| Formula | System | Theory | Remark | Gain of s electrons in the atom's sphere (relative to the same atom without the defect) |
|---|---|---|---|---|
| am-InGaZnO4 | Ga atom (with a share of the trapped electrons; neighbours O at 1.88, 1.89 and 1.90 Å; nearest metal Ga at 2.60 Å; 1.56 Å from the defect) at an O vacancy (charge 0; the missing O was bonded to 2 Ga and 1 Zn; nearest metals Ga at 1.6 Å, Ga at 1.6 Å, Zn at 2.0 Å, Zn at 3.8 Å and In at 3.8 Å) | r²SCAN | a learned potential made the glass | 0.06 |